Simulation summary

Q: What does r2SCAN give for missing O atom with H added, near the boundary of amorphous Al2O3 on amorphous InGaZnO4 (5.1 Å into the a-Al2O3 from interface 1) (remark: one site in one model; a nearby site is lower; a lower state of another sort isn't counted; a lower structure may be missing; the passivant doesn't stay bonded at the defect; not checked against measurements)?
A: The binding energy (positive if bound) relative to interstitial H 5.2 Å into the amorphous Al2O3 (Fermi level at the VBM of amorphous InGaZnO4) is 0.67 eV and the binding energy (positive if bound) relative to interstitial H 5.2 Å into the amorphous Al2O3 (Fermi level at the CBM of amorphous InGaZnO4) is 0.67 eV.